V4W2Zn3C3 (C2/c) by r²SCAN -> 3d-projected electron count per V site in the occupied bands 4.0, band center ε_3d − EF of occupied V states -2.61 eV, 5d-projected electron count per W site in the occupied bands 5.0, band center ε_5d − EF of occupied W states -3.64 eV, 3d-projected electron count per Zn site in the occupied bands 9.9, band center ε_3d − EF of occupied Zn states -7.21 eV
HgCrMoF6 (P-31c) by r2SCAN+U -> 2p-projected electron count per F site in the occupied bands 5.6, centre of gravity of the occupied F 2p states with respect to the top of the valence band -5.46 eV
Zr2GeSiTe2 (P-4m2) by r2SCAN+rVV10 -> 5s-projected electron count per Te site in the occupied bands 1.7, band center ε_5s − EF of occupied Te states -11.58 eV, 5p-projected electron count per Te site in the occupied bands 4.4, band center ε_5p − EF of occupied Te states -3.18 eV
Ba2Rh3Ge (R-3m) by r²SCAN -> 4p-projected electron count per Ge site in the occupied bands 3.1, band center ε_4p − EF of occupied Ge states -2.97 eV